Calculated properties

Task: estimate the HSE03 result for the (11-20) surface of ZrAuGa (P63mc) (8.7 Å film).
Answer: density of states within about 0.2 eV of the Fermi level 0.645 states/eV per atom

Task: estimate the r2SCAN result for the (110) surface of FeCo4 (I4/m) (8.8 Å film).
Answer: density of states within about 0.2 eV of the Fermi level 0.784 states/eV per atom, spin polarisation near the Fermi level -69.06 % and largest spin moment on one atom 2.950 μB

Q: What does r2SCAN+D3(BJ)-ATM give for tetragonal Sc5Sb4S(100) surface (I4/mmm) (8.1 Å film)?
A: The density of states within about 0.2 eV of the Fermi level is 0.413 states/eV per atom.

Q: What does PBEsol give for the (110) surface of Pd8Cu (I4/mmm) (17.3 Å film)?
A: The density of states within about 0.2 eV of the Fermi level is 1.648 states/eV per atom.

Q: What does HSE06 give for the (100) surface of WPtAu (P4/nmm) (5.5 Å film)?
A: The density of states within about 0.2 eV of the Fermi level is 0.446 states/eV per atom.

Task: estimate the r2SCAN result for monoclinic TiVS3(010) surface (P2_1/m) (9.7 Å film).
Answer: density of states within about 0.2 eV of the Fermi level 0.576 states/eV per atom

Task: estimate the rVV10 result for a nanosheet of monoclinic Hf3Zr2S8Te2 (Cm) (2 layers).
Answer: density of states within about 0.2 eV of the Fermi level 0.144 states/eV per atom

Q: What does HSE06 give for hexagonal Mg3Ga(11-20) surface (P-6m2) (6.4 Å film)?
A: The density of states within about 0.2 eV of the Fermi level is 0.339 states/eV per atom.

Q: What does r2SCAN+SOC give for hexagonal IrSb(11-20) surface (P6_3/mmc) (10.0 Å film)?
A: The density of states within about 0.2 eV of the Fermi level is 0.500 states/eV per atom.

Task: estimate the r2SCAN result for monoclinic Ta5Ru(100) surface (C2/m) (19.4 Å film).
Answer: density of states within about 0.2 eV of the Fermi level 0.805 states/eV per atom

Task: estimate the PBEsol result for tetragonal MgVGe(100) surface (P4/nmm) (3.8 Å film).
Answer: density of states within about 0.2 eV of the Fermi level 1.190 states/eV per atom

Q: What does r2SCAN give for the (0001) surface of W3Mo2 (R-3m) (9.1 Å film)?
A: The density of states within about 0.2 eV of the Fermi level is 0.625 states/eV per atom.

Task: estimate the HSE06 result for Hf2Si (I4/mcm).
Answer: density of states within about 0.2 eV of the Fermi level 0.265 states/eV per atom

Task: estimate the r2SCAN result for the (10-11) surface of Ca4Au2Ge (R-3m) (4.3 Å film).
Answer: density of states within about 0.2 eV of the Fermi level 0.936 states/eV per atom

Q: What does HISS give for trigonal Ba2MgSn6 (P-3m1) (remark: doubtful)?
A: The density of states within about 0.2 eV of the Fermi level is 0.376 states/eV per atom.

Q: What does HSE06 give for monoclinic MgAg3ZnGa(100) surface (P2_1/m) (14.8 Å film) (remark: doubtful)?
A: The density of states within about 0.2 eV of the Fermi level is 0.291 states/eV per atom.